clean (0001) surface of β-Si3N4, surface Si atom (bonded to 3 N, and to O of the adsorbate; 0.3 Å below the adsorbate-free surface's top heavy atom) beside intact adsorbed Ti(OiPr)4, areal coverage of 0.67 per square nanometer by PBEsol ΔSCF on r2SCAN+rVV10 geometries (remark: its lab check passed, but had no case like this; the surface is metastable, as it has a lower form) → Si 2p3/2 binding energy (referenced to the vacuum level of the adsorbate-free surface, calibrated to one measured line) 107.51 eV, Si 2p3/2 core-level shift with respect to the substrate line 0.78 eV
fully H-covered Si(111) (one terminal H per top Si), Si atom (in SiH3; bonded to 3 H, and to Si of the surface) of reacted SiH2 (turned into SiH3 (with H from the slab, on Si)), areal coverage of 0.87 per square nanometer by r2SCAN ΔSCF on r2SCAN+rVV10 geometries (remark: its lab check passed, but had no case like this; other products may be lower) → Si 2p3/2 binding energy (referenced to the vacuum level of the adsorbate-free surface, calibrated to one measured line) 104.83 eV, Si 2p3/2 core-level shift with respect to the substrate line 0.84 eV, initial-state contribution to the Si 2p3/2 core-level shift relative to the substrate peak -0.24 eV, Si 2p3/2 XPS shift due to final-state effects, measured from the substrate's own peak 1.08 eV
Cl:Si0.5Ge0.5(100)-(2×1) with both atoms of every dimer singly Cl-terminated, Si atom (in SiH3; bonded to 3 H, and to Cl of the surface) of reacted Si2H6 (split into ClH3Si (with Cl from the slab, with no bond to the surface) and SiH3 (on Ge)), areal coverage of 0.82 per square nanometer by HSE06 ΔSCF on r2SCAN+rVV10 geometries (remark: its lab check passed, but had no case like this; one random arrangement of the alloy; other products may be lower) → Si 2p3/2 binding energy (referenced to the vacuum level of the adsorbate-free surface, calibrated to one measured line) 106.90 eV, Si 2p3/2 core-level shift with respect to the substrate line 1.47 eV
CoSi2(111) (bare, Si-Co-Si termination), surface Si atom (bonded to 3 Co and 3 Si, and to C of the adsorbate; level with the adsorbate-free surface's top heavy atom; one of 2 alike) beside reacted InMe3 (split into CH3In (on Co and Si), CH3 (on Co and Si) and CH3 (on Si)), areal coverage of 0.91 per square nanometer by r2SCAN ΔSCF on r2SCAN+rVV10 geometries (remark: its lab check passed, but had no case like this; other products may be lower) → Si 2p3/2 binding energy (referenced to the Fermi level, calibrated to one measured line) 99.07 eV, Si 2p3/2 core-level shift with respect to the substrate line -0.32 eV, initial-state contribution to the Si 2p3/2 core-level shift relative to the substrate peak -0.34 eV, Si 2p3/2 XPS shift due to final-state effects, measured from the substrate's own peak 0.02 eV